- Pb3SnTe4 (P4/mmm): MACE-MPA-0 (machine-learned potential) average volume per atom 34.8 Å^3/atom
- O4PtSn (Cmmm): r2SCAN average volume per atom 11.6 Å^3/atom